We ran PET-OMAD-S (machine-learned potential) on BaPtTe [P6_3/mmc, #194] and found that its GH is 27.39 GPa, its E_Hill is 71.81 GPa, its elastic constant C11 is 129.8 GPa, its elastic constant C12 is 76.82 GPa, its elastic constant C13 is 34.59 GPa and its elastic constant C33 is 68.97 GPa. When Mg3Zn3S2TeSe3 [Cm, #8] is calculated with DFT-PBEsol, the GH is 20.46 GPa, the E_Hill is 54.64 GPa, the maximum phonon frequency at Γ (simulation cell) is 359.5 1/cm, the enthalpy of mixing ΔH_mix from the Cm end members Mg3Zn3S2Te4 and Mg3Zn3S2Se4 is 0.556 meV/atom, the νH is 0.336 and the longitudinal wave speed cL in a polycrystal is 4.528 km s⁻¹.